DFT results

- silicon-doped α-Ga₂O₃ (R-3c), 3.12% Ga-site substitution, 1.3×10²¹ cm⁻³, periodically repeated neutral dopants, lattice constants fixed at the undoped r2SCAN values, no SOC: TASK on r²SCAN geometries (remark: the same calculation in HSE06 missed its lab check) optical effective mass (undoped host with as many electrons in rigid bands) 0.447 m_e, unscreened plasma energy (undoped host with as many electrons in rigid bands) 2.00 eV
- cleavage of the Si–O bond in the Ga silicate model cluster Si(OH)₃-OGa(OH)₂(H₂O) by aqueous HF in the presence of H₃O⁺, 3 additional explicit water molecules, 1 M preassociated etchant, associative pathway: LC-ωPBE-D3(BJ)/SMD//B3LYP-D4 (remark: this method missed its lab check; includes the metal's uptake of water; the metal may hold too few waters; forms with a further bridge, which can be much lower, were left out) Gibbs energy of the reactant complex relative to the separated reactants (25 °C) -42.5 kJ/mol, Gibbs energy of the first transition state relative to the separated reactants (Si-F forms, 25 °C) 4.4 kJ/mol, Gibbs energy of the first intermediate relative to the separated reactants (adduct, 25 °C) -6.6 kJ/mol, Gibbs energy of the second transition state relative to the separated reactants (2 H transfers, 25 °C) 8.0 kJ/mol, Gibbs energy of the second intermediate relative to the separated reactants (adduct, 25 °C) -7.3 kJ/mol, Gibbs energy of the third transition state relative to the separated reactants (H transfer, 25 °C) 9.6 kJ/mol
- a-SiO₂ (4.1 OH/nm²), band of the Si-O stretch of OH bonded to Si (mixed with the bend of OH bonded to Si; motion of the slab's own bonds; the lower in wavenumber of 2 such; one mode per cell) at the reacting site before the step O-H* + (O)2MoCl3* → (O)3MoCl2* + HCl (earlier: MoCl5 binds at O-H and loses Cl as HCl, then the grafted group loses Cl as HCl to another O-H), A_cell = 1.5 nm²: DFT (PBEsol) (remark: one small patch, and a learned potential made the glass) mean length of the stretching bonds 1.639 Å
- surface-hydroxylated anatase TiO₂(001) (4.7 OH_t/nm²), Ti atom (bonded to 4 Cl, and to O of the surface) of intact adsorbed TiCl4, coverage 0.78 × 10¹⁴ cm⁻²: PBEsol ΔSCF on r²SCAN+rVV10 geometries (remark: its lab check passed, but had no case like this; the real surface's full reconstruction is left out; its calibration, in a metal, may not carry over; a bond of the surface opens; less sure, as electrons probably drifted into a level that the hole pulls down; less sure for a transition metal in a compound) core-level Ti 2p3/2 binding energy (from the vacuum level of the adsorbate-free surface, calibrated to one measured line) 463.15 eV